Simulation summary

In experiments on ZrSiO4 (zircon, I41/amd), the formation enthalpy is -2033.4 kJ/mol. Within SevenNet-0 (machine-learned potential), ZrSiO4 [Pmn21] is found to have a formation energy of -2.73 eV per atom.
Within r2SCAN+D3(BJ)+SOC, a sheet of In2Ga4Te5Se [Cm] (1 layer) (remark: doubtful: it includes the strain energy of another functional's geometry) is found to have a formation energy of -0.39 eV per atom.
Within DFT-LDA, Co4Al13 [Pnnm] (remark: doubtful: it includes the strain energy of another functional's geometry) is found to have a formation energy of -0.43 eV per atom.
Within r2SCAN+SOC, ε-Au3In (remark: doubtful: it includes the strain energy of another functional's geometry) is found to have a formation energy of -0.14 eV per atom.
HfZr2O [C2/c] was studied in MACE-MPA-0 (machine-learned potential), where its formation energy equals -1.43 eV per atom.
SrMg2Au4Al [R-3m] was studied in r2SCAN meta-GGA, where its formation energy equals -0.60 eV per atom.
Within DFT-LDA, ordered Sr0.5Ca0.5WO4 [P2] is found to have a formation energy of -2.95 eV per atom.
HfCoAl2 [Cmcm] was studied in GGA-PBEsol, where its formation energy equals -0.55 eV per atom.
A 2D form of BiSb5SeTe8 [Cm] (1-layer slab) was studied in PBEsol+D3(BJ) (remark: doubtful: it includes the strain energy of another functional's geometry), where its formation energy equals 0.00 eV per atom.
Sr2Li3AgAl2Se8 [P2] was studied in GGA-PBEsol, where its formation energy equals -1.10 eV per atom.
Within GGA-PBEsol, CrNi5 [Amm2] is found to have a formation energy of 0.02 eV per atom.
LiInSe2 [R-3m] was studied in r2SCAN+rVV10, where its formation energy equals -0.99 eV per atom.
Sn2Ge3Se4Te [Cm] was studied in r2SCAN+SOC (remark: doubtful: it includes the strain energy of another functional's geometry), where its formation energy equals -0.22 eV per atom.
When Ta3Si (P42/n) is measured, the formation enthalpy is -0.401 eV/atom (298 K). A15 Ta3Si [Pm-3n] was studied in HSE06 hybrid DFT, where its formation energy equals -0.33 eV per atom.
Pd4Ag [Immm] was studied in MACE-MPA-0 (machine-learned potential), where its formation energy equals -0.01 eV per atom.
Within GGA-PBEsol, Hf9TaNb2O3 [P-3m1] is found to have a formation energy of -1.07 eV per atom.
Pd2Au4InSn7 [P1] was studied in r2SCAN meta-GGA (remark: doubtful: it includes the strain energy of another functional's geometry), where its formation energy equals -0.24 eV per atom.
Within r2SCAN+D3(BJ), Hf2STe3 [C2/m] is found to have a formation energy of -1.19 eV per atom.
A15 Ti3Ir [Pm-3n] was studied in r2SCAN meta-GGA, where its formation energy equals -0.62 eV per atom.
Tl2ZnF4 [I4/mmm] was studied in WC (remark: doubtful: it includes the strain energy of another functional's geometry), where its formation energy equals -1.92 eV per atom.
Sr2ZnPBi [Cmc21] was studied in HSE06 hybrid DFT, where its formation energy equals -0.91 eV per atom.
LuSc3C3 [Cc] was studied in r2SCAN meta-GGA, where its formation energy equals -0.66 eV per atom.
TiVC [I-42d] was studied in MACE-MPA-0 (machine-learned potential), where its formation energy equals -0.57 eV per atom.
Within HSE06 hybrid DFT, RuRhTe4 [P21/c] (remark: doubtful: it includes the strain energy of another functional's geometry) is found to have a formation energy of -0.54 eV per atom.